Computed values

HfO2(001) (monoclinic, fluorinated, bridging F: 7.6 nm⁻²), O atom (in C2H5O; bonded to C, and to Hf of the surface) of reacted Si(OEt)4 (split into C6H15O3Si (on Hf and O) and C2H5O (on Hf)), at a coverage of 0.95/nm² / r2SCAN on r2SCAN+rVV10 geometries (remark: one of several forms of this termination; the surface is metastable, as it has a lower form; other products may be lower) / Bader effective charge of oxygen in the ground state -1.19 e / q_Bader(O) with the core hole (hole charge included) -0.70 e / ΔN_Bader of the adsorbate (core-hole state minus ground state, overestimates charge transfer) 0.28